Simulation summary

Calculations on ordered Mg0.5Zn0.5Ga2O4 in No. 12 with DD-RSH-CAM yield a calculated largest gap near EF of 5.523 eV and a calculated HOMO-LUMO gap of 5.523 eV. When Mg0.5Zn0.5Ga2O4 (alloy, spinel, Fd-3m) is measured, the optical gap is 4.75 eV (single crystal, 298 K, direct, from α² extrapolation, optical absorption).
Calculations on ordered In0.625Ga0.375P in No. 8 with r²SCAN yield a calculated largest gap near EF of 1.276 eV and a calculated HOMO-LUMO gap of 1.276 eV.
With N12-SX, we obtain for the neutral V_Cu defect in a sheet of Cu2CrS4 (28 atoms per supercell) (remark: doubtful) a calculated largest gap near EF of 0.672 eV, a calculated HOMO-LUMO gap of 0.672 eV and a total magnetic moment per cell of 1 Bohr magnetons.
Calculations on the Hf_Zr defect (next to 6 Au and 4 Pt) in Zr2PtAu3 in No. 99 (1 in every 8 substituted) with r²SCAN yield a length of lattice vector a of 3.554 Å, a lattice constant c of 8.706 Å, an average distance from the impurity site to the 10 nearest atoms of 2.885 Å and a lattice volume change on a per-atom basis of -0.250 %.
With PET-OMat-S (machine-learned potential), we obtain for a CaLa2Ni4Ga2(010) slab in No. 12 (slab thickness = 8.3 Å) a surface energy σ of 1.05 J m-2.
With HSE, we obtain for a ScAl2(10-10) slab in No. 194 (slab thickness = 9.2 Å) (remark: doubtful: it includes the strain energy of another functional's geometry) a surface energy σ of 1.41 J m-2.
Calculations on the As_Bi defect in Na2InBiI6 in No. 146 (1 in every 4 substituted) with r²SCANh yield a calculated largest gap near EF of 1.875 eV and a calculated HOMO-LUMO gap of 1.875 eV.
With DD-RSH-CAM+SOC, we obtain for chalcopyrite MgGeP2 a calculated largest gap near EF of 2.172 eV and a calculated HOMO-LUMO gap of 2.172 eV. In experiments on MgGeP2 (sphalerite, F-43m), the band gap is 2.0 eV.